When a (100) slab of Ca3Ag2 (P4/mbm) (slab thickness = 16.0 Å) is calculated with r2SCAN+SOC (remark: doubtful), the density of electronic states g(E) within roughly 0.2 eV on either side of the Fermi level is 0.665 states/eV per atom.

When ruthenium-site iron in Ti2TaRu4Al (P4/mmm) (site fraction 1/16) is calculated with r2SCAN, the cell parameter a is 4.335 angstrom, the c-axis lattice parameter is 6.129 angstrom, the avg. dopant–NN distance (8 neighbors) is 2.628 angstrom and the relative change in volume per atom is -0.657 %.

When a neutral tin-on-titanium antisite in Ti2CuSn (P4/mmm) (supercell size: 32 atoms, reference: pure elements) is calculated with SOGGA11 (remark: doubtful: it includes the strain energy of another functional's geometry), the ΔE_f is 0.87 eV.

We ran LDA on aluminum-site germanium in Ti6Al2N (P-3m1) (site fraction 1/6) (remark: doubtful: it includes the strain energy of another functional's geometry) and found that its ΔE_sub is -0.64 eV.